Calculated properties

| crystal | space group | theory | calculated band-gap energy [eV] |
|---|---|---|---|
| trigonal BiZrNbO₆ | P3̄1c, No. 163 | HSE | 3.00 |
| tetragonal NaBiWO₄(SeO₄) | I4̄, No. 82 | HSE | 5.11 |
| K2NiF4-type Ca₂SiO₄ | - | HSE | 6.12 |
| monoclinic Cs₃NaV₂Br₉ | C2/m, No. 12 | r²SCAN+U+rVV10 | 0.10 |